DFT results

According to r2SCAN+rVV10 with HSE06 band edges, P-3m1 La<sub>2</sub>O<sub>3</sub>(0001) deposited on I4<sub>1</sub>/a SrWO<sub>4</sub>(112) has a barrier height for holes going from La<sub>2</sub>O<sub>3</sub> to SrWO<sub>4</sub> of 1.38 eV and a barrier height for electrons going from SrWO<sub>4</sub> to La<sub>2</sub>O<sub>3</sub> of 0.708 eV.